Simulation summary

Compound & System & Method & Remark & ΔE vs. AbbA BccB stacking [meV per unit cell] & Interlayer separation measured between the facing planes of atoms [Å] & Potential step ΔV (upper minus lower vacuum) [mV] \\
\hline
parallel bilayer of GaSe-type AlSe on GaSe in AbbA AbbA stacking & sites lettered from the bottom, anions in capitals, strained to a common lattice & r²SCAN+rVV10 & not checked against measurements & 62.72 & 3.971 & 13.1 \\